crystal  symmetry  system  theory  remark  result
ZnSe (F-43m) at a substitutional Li doping level of 3.4×10²⁰ cm⁻³ (Zn-site dopant fraction x = 1.56%)  -  neutral dopants arranged periodically, fixed undoped r2SCAN cell, without spin-orbit interaction  TASK on r2SCAN geometries  not checked against measurements  M_rms·V_cell for dopant scattering of holes (q = 0.48 Å⁻¹, states 0.13 eV from Ev) 25 eV Å³
the reaction Pt(CH2)(CH3)(cod)* → Pt(CH3)(cod)* + CH2* on Pt(111)  -  cod: 1,5-cyclooctadiene  r2SCAN+rVV10//rev-vdW-DF2  this method puts whole depositions too far uphill; an adsorbate's ring lies on the surface, and has nearly left its metal  reaction energy for separately adsorbed reactants and products -0.30 eV
rutile tin dioxide  P4_2/mnm, #136  vanadium at the Sn position, charge 0, spin 1/2, about D2h symmetry, nucleus: O with 1 V at 1.97 Å and 2 Sn at 2.08 Å, 1.97 Å from the atom with the most spin, mean of 4 alike  HSE06 hybrid DFT  -  site-projected net spin of p character (PAW sphere) -0.014 electrons
clean Ti(0001)  -  C atom (in C3H7O; bonded to H, O and 2 C) of reacted iPrOH (split into C3H7O (on Ti) and H (on Ti)), adsorbed at a surface density of 0.84 × 10¹⁴ per cm²  r2SCAN+rVV10  other products may be lower  d(C–H) 1.10 Å; d(C–O) 1.46 Å; r(C-C) 1.51 Å; z coordinate relative to the highest non-hydrogen atom of the slab without adsorbate 2.8 Å
hydrogen-passivated Si(100)-2×1 surface with a single H on every dimer atom  -  F atom (bonded to Si of the surface) of adsorbed atomic F, adsorbed at a surface density of 0.85 × 10¹⁴ per cm²  PBEsol ΔSCF on r2SCAN+rVV10 geometries  its lab check passed, but had no case like this; a bond of the surface opens  binding energy Eb of the fluorine 1s level with respect to the vacuum level of the surface without adsorbates (calibrated to one measured line) 690.12 eV
2-atom zinc nucleus on the clean TiC(100) surface  -  lowest-energy geometry found, no chemical reaction with the support  r2SCAN+rVV10  this method missed its lab check  energy gain per atom on clustering of isolated adatoms (positive if clustering is favorable) 0.53 eV; single-atom removal energy, referenced to an isolated adatom on the surface 1.07 eV; per-atom energy with the bulk metal as zero 0.73 eV; per-atom atomisation energy of the adsorbed cluster into gas-phase atoms, leaving the clean slab 0.96 eV
amorphous In-Ga oxide (In:Ga = 2:1)  -  O atom (bonded to 3 In and 1 Ga; 3.61 Å from the defect) at interstitial H (charge +1; as a hydroxyl; nearest metals Ga at 2.4 Å, In at 2.6 Å, Ga at 2.9 Å, In at 2.9 Å and In at 3.1 Å)  r2SCAN meta-GGA  such values missed their lab check; a learned potential made the glass  ¹⁷O quadrupolar coupling constant C_Q 2.73 MHz; electric-field-gradient (EFG) asymmetry η 0.46
an As vacancy near the interface of Al2O3 on cation-terminated In0.5Ga0.5As(001)  -  2.0 Å into the In0.5Ga0.5As from interface 1, the upper cation-terminated (001) face of In0.5Ga0.5As against Al2O3  HISS  one site in one model; shallow levels aren't counted; includes a wider rearrangement of the stack  thermodynamically stable charge state for EF at the In0.5Ga0.5As valence band maximum 1 e; charge state with the lowest formation energy for EF at the CBM of In0.5Ga0.5As -1 e
amorphous In-Zn mixed oxide with a molar In-to-Zn ratio of 5:1  -  O atom (bonded to 3 In and 1 Zn at 2.01 to 2.36 Å), no defects, quench #5  r2SCAN with semicore states  such values missed their lab check; a learned potential made the glass  ¹⁷O quadrupolar coupling constant C_Q 1.66 MHz
amorphous HfO2 on monolayer MoS2  -  O atom (bonded to 3 Hf at 2.01 to 2.15 Å; 2.4 Å from the defect's centre; 6.5 Å into the amorphous HfO2 from the other interface) at an O vacancy (charge +2; 5.1 Å into the amorphous HfO2 from the interface) in a stack  PBEsol ΔSCF on HSE06+D3(BJ) geometries  atoms' shifts narrowly missed their lab check; one small model of the interface; includes a wider rearrangement of the stack  O 1s binding energy shift with respect to the same atom without the defect 0.73 eV; initial-state contribution to the O 1s core-level shift relative to the same atom without the defect 0.82 eV; screening part of the defect-induced O 1s core-level shift (same atom, with vs. without the defect) -0.09 eV
IGZO  P2/m, #10  Li_Zn-N_O associate, ordered cation arrangement, at the O site with 2 Ga and 2 Zn nearest neighbours, mean distance 2.03 Å, net magnetization 1 μB in charge state +3 and 2 μB in charge state +2, metastable structure in charge state +3  HISS  it has rearranged away from the named sites; one charge is never the lowest (negative U)  offset ΔQ of the potential energy curve minima for charge states +3 and +2 3.16 amu^½ Å; maximum ionic displacement between the +3 and +2 charge states 0.24 Å
monoclinic hafnium oxide  P2_1/c, #14  Se_O, charge +1, spin 1/2, on the O site with 3 Hf at a mean 2.08 Å, about C1 symmetry, nucleus: O with 3 Hf at 2.05 to 2.25 Å, 2.44 Å from the atom with the most spin  r2SCAN on HSE06 geometries  this charge is never the stable one  eQV_zz/h at the ¹⁷O nucleus -1.87 MHz; N↑ − N↓ in the atom's Voronoi cell 0.208 electrons
α-quartz silica  -  C_Si-F_O associate, net magnetization 0 μB (q = +1), 1 μB (q = 0), metastable geometry for q = +1  HSE06 hybrid DFT  it has rearranged away from the named sites; such values missed their lab check  PL FWHM (0 K, electron capture, initial charge +1) 0.61 eV; 0 K emission peak width (FWHM) for capture of a VBM hole by the 0 charge state 0.98 eV
hexagonal lanthanum oxide  P-3m1, #164  Co_La, charge +3, spin 5/2, about Cs symmetry, nucleus: La with 7 O at 2.34 to 2.72 Å, 3.99 Å from the atom with the most spin, mean of 2 alike  r2SCAN on HSE06 geometries  a lower, rearranged state exists  N↑ − N↓ in the atom's Voronoi cell 0.006 electrons
hydrolysis of the Si-Si bond in SiF3-SiH(SiH3)2 (a cluster model of silicon) in aqueous solution  -  associative pathway in pure water, 3 extra explicit H2O  LC-ωPBE-D3(BJ)/SMD//B3LYP-D4  this method missed its lab check  relative free energy ΔG of the adduct INT3 at 25 °C with the separated reactants as reference 4.6 kJ mol⁻¹; Gibbs energy of the fourth transition state relative to the separated reactants (Si-Si breaks and 2 H transfers, 25 °C) 92.8 kJ/mol; Gibbs free energy of the product complex relative to the separated reactants at 25 °C -80.4 kJ mol⁻¹
GaAl3P4  P-43m  interstitial Fe, an ordered alloy  r2SCAN with HSE06 band edges  a lower state may be missing  zero-phonon line (ZPL) for hole capture at q = 0 1.59 eV; structural relaxation energy after a defect of charge 0 captures a hole 0.37 eV; 300 K emission peak width (FWHM) for capture of a VBM hole by the 0 charge state 0.34 eV